r²SCAN run on MgNi2P in Pnma finished: 400–700 nm absorption cross section per volume of a sphere in water in the small-particle limit = 18 μm²/μm³, 700–1350 nm absorption cross section per volume of a sphere in water in the small-particle limit = 5.8 μm²/μm³